{"formula": "amorphous SiO₂ with 4.1 OH/nm²", "case": "band of the bend of OH bonded to Si (mixed with the Si-O stretch of OH bonded to Si; the lower in wavenumber of 2 such; one mode per cell) at the reacting site after the step O-H* + O-Hf(OH)3* → (O)2Hf(OH)2* + H2O (earlier: HfCl4 binds at O-H and loses Cl as HCl, then H2O replaces the grafted group's Cl with OH, releasing HCl (three times)), cell area 1.5 nm²", "xc": "r2SCAN+rVV10", "remark": "such values missed their lab check in r2SCAN+rVV10; one small patch, and a learned potential made the glass; the product may have lower forms", "harmonic vibrational wavenumber ν̃ [cm-1]": 957}